Simulation summary

Calculations on monoclinic PbO4H4 (space group Pc) with DFT-HSE06 yield a calculated E_g of 3.0 eV.
Calculations on Li2BeF4 (space group Fd-3m) with G0W0@r2SCAN yield a calculated E_g,dir − E_g (G0W0, no excitonic effects) of 0.00 eV.
Calculations on KCoPO4·H2O (space group Pc) with r2SCAN+U yield an E_form of -1.9 eV per atom.
Calculations on tetragonal MoBe2ZnN4 (space group I-4) with r2SCAN+rVV10 yield a magnetization M of 0.0 μB per atom.
Calculations on orthorhombic AuBiGd4O4 (space group Cmmm) with DFT-r2SCAN yield a magnetization M of 0.0 μB per atom.
Calculations on Cs3Au3Sb2 (space group Cmcm) with HSE06 with spin-orbit coupling yield a calculated E_g of 1.7 eV.
Calculations on Na3OCl (space group Pm-3m) with DFT-r2SCAN yield an E_form of -1.6 eV per atom.
With r2SCAN fit to orders, we obtain for monoclinic FeNiSe4 (space group P2_1/c) (transition: Néel) a mean-field Néel temperature T_N from energy mapping of 630 K, a θ_CW (fit to energies of magnetic configurations) of -6 K, a width of the magnon spectrum from mapping the energies of magnetic orders onto a spin model of 216 meV and a spin-wave velocity v_sw from exchange constants fitted to different magnetic orders of 81.5 km s⁻¹.